Calculated properties

[r2SCAN+rVV10] TaSnS3 in P1: density = 5.83 g/cm³, energy above competing phases = 30 meV/atom, cohesive energy = 5.12 eV/atom, states at Fermi level = 0.36 per eV per atom